InAl3SbAs3 [P3m1] (keeping the GaAl3SbAs3 lattice) was studied in PET-OMat-S (machine-learned potential), where its GH equals 29.00 GPa, its E_Hill equals 76.56 GPa, its c11 equals 111.1 GPa, its c12 equals 54.29 GPa, its c13 equals 42.64 GPa and its c33 equals 137.0 GPa.
NiMoF6 [R-3] was studied in DFT (PBEsol), where its c44 equals 43.28 GPa, its largest local spin magnetic moment μ_spin equals 1.514 μ_B, its Poisson's ratio (Voigt–Reuss–Hill average) equals 0.170, its longitudinal acoustic velocity (polycrystalline average) equals 3.936 km/s, its polycrystalline transverse sound velocity equals 2.482 km/s and its elastic Debye temperature θD equals 348.6 K.
Within SCAN, Ti3Pd2PtGe2Si [Amm2] is found to have a calculated energy gap of 0.00 eV.
Ga4CO4 [Cmc2_1] was studied in DFT (r2SCAN) (remark: doubtful), where its directionally averaged hole effective mass (harmonic mean) equals 0.844 m_e.
Within DFT (PBEsol), Nb2PdPtGe2 [Pmc2_1] is found to have an electronic DOS in a window of about ±0.4 eV centered on the Fermi energy of 0.620 states/eV per atom.
Within TASK, FeGa4Al [I4/mcm] (uniaxially strained by +3% along [110]) is found to have an electronic DOS in a window of about ±0.4 eV centered on the Fermi energy of 0.359 states/eV per atom, a spin polarization P close to the Fermi level of -39.14 % and a largest local spin magnetic moment μ_spin of 1.865 μ_B.
Within rev-vdW-DF2, Pt2Ni3IrAl6 [Amm2] is found to have a calculated energy gap of 0.00 eV.
CaAl2P2 [P6_3/mmc] was studied in DFT (PBEsol), where its atomic volume equals 21.0 Å³ per atom.